DFT results

PbZnSnS3 (space group P3m1, trigonal); PET-OMat-S (machine-learned potential) (remark: doubtful: it relaxed to a cell whose proportions differ from the given one's by over 8%); C11: 7.84 GPa; C12: 93.62 GPa; C13: 9.67 GPa; C33: 16.19 GPa; C44: -46.21 GPa
ZrNbIn (space group I4mm, tetragonal); HSE (remark: doubtful: the cell is unstable against strain in DFT); C11: 84.79 GPa; C12: 214.1 GPa; C13: 93.00 GPa; C33: 170.3 GPa; C44: 80.06 GPa